{"compound": "TiAgAl2 intermetallic", "space_group": "P3m1, #156", "method": "BLYP", "DOS near E_F (about ±0.2 eV) [states/eV per atom]": 0.955}
{"compound": "SbNbAs2F2", "space_group": "P-6m2, #187", "method": "LDA", "DOS near E_F (about ±0.2 eV) [states/eV per atom]": 0.308}